Simulation summary

Task: estimate the a dielectric-dependent hybrid with spin–orbit coupling result for SrSnO3/PbSnO3 on PbSnO3(001).
Answer: ΔE_v (first layer relative to the second layer) -1.197 eV, computed band gap E_g of the first layer 4.177 eV and computed band gap E_g of the second layer 3.003 eV

Task: estimate the r²SCAN+rVV10 with HSE06 band edges result for I4mm BaSrTi2O6(110) [perovskite (100)] on R-3m Ba2NF(10-14).
Answer: ΔE_v (film relative to the substrate) -1.99 eV and ΔE_c (film relative to the substrate) -0.52 eV

Task: estimate the r²SCAN+rVV10 result for a hexagonal TaSi2(10-10)/monoclinic HfSe3(001) stack (remark: this method failed a lab check: work of separation).
Answer: work per unit area to separate the interface into two free surfaces 1.70 J m⁻²

Q: What does r²SCAN+rVV10 give for a cubic BaZrO3(100)/cubic InSb(100) stack?
A: The work per unit area to separate the interface into two free surfaces is 0.71 J m⁻², the shortest nearest-neighbour distance across the interface is 2.31 Å and the dipole potential step across the interface is -1.46 eV.

Task: estimate the r²SCAN+rVV10 result for the ZrNBr bilayer.
Answer: energy per unit area required to separate the layers 0.259 J m⁻², interlayer sliding stiffness 10.0 GPa/nm and spacing between the closest atomic planes of the two layers 3.237 Å

Q: What does r²SCAN+rVV10 give for a cubic PbF2(111)/trigonal ZrS2(0001) stack?
A: The work per unit area to separate the interface into two free surfaces is 0.27 J m⁻², the shortest nearest-neighbour distance across the interface is 3.16 Å and the dipole potential step across the interface is 0.25 eV.

Q: What does r²SCAN+rVV10 give for a tetragonal Pt3Ge(112)/monoclinic La2Si2O7(011) stack?
A: The shortest nearest-neighbour distance across the interface is 1.96 Å and the dipole potential step across the interface is 3.02 eV.

Q: What does r²SCAN give for Mg2Cu on top of 4H-SiC(0001)?
A: The interface energy is 1.31 J m⁻².

Task: estimate the r²SCAN+rVV10 with HSE06 band edges result for Ir(001) deposited on NaCl(110) (rock salt structure).
Answer: n-type Schottky barrier height 2.78 eV

In experiments on the interface of CuInS2 with CuInSe2 (chalcopyrite), the valence band offset is 0.87 eV (in size, XPS).
Task: estimate the r²SCAN+rVV10 with HSE06 band edges result for a tetragonal CuInSe2(103)/tetragonal CuInS2(103) junction, lattice match 3 (remark: not checked against measurements).
Answer: ΔE_v (film relative to the substrate) 0.23 eV and ΔE_c (film relative to the substrate) -0.22 eV

Q: What does r²SCAN give for IrZr on amorphous Al2O3 (remark: a learned potential made the glass; this method failed a lab check: effective work function on HfO₂)?
A: The effective work function is 3.705 eV.

Task: estimate the r²SCAN+rVV10 result for a hexagonal WC(11-20)/cubic CaO(100) stack (remark: this method failed a lab check: work of separation).
Answer: work per unit area to separate the interface into two free surfaces 1.25 J m⁻²